Computed values

| Crystal | Theory | Remark | Result |
|---|---|---|---|
| Ga0.6875Al0.3125As/AlP0.0625As0.9375 heterojunction, (001) orientation, at the in-plane lattice constant of AlP0.0625As0.9375 | HSE06 + SOC | - | conduction-band offset (AlP0.0625As0.9375 minus Ga0.6875Al0.3125As) -0.164 eV; valence-band offset (Ga0.6875Al0.3125As minus AlP0.0625As0.9375) 0.437 eV; computed bandgap of Ga0.6875Al0.3125As 1.72 eV; computed bandgap of AlP0.0625As0.9375 1.99 eV |
| Bi(0001) on AlF3(11−20) (rhombohedral trifluoride structure) | r2SCAN+rVV10 | this method failed a lab check: a work of adhesion's change between two substrates | ideal work of separation 0.230 J/m²; work of adhesion (lesser of the work of separation and twice the metal surface energy) 0.229 J/m²; wetting angle θ 105 degrees |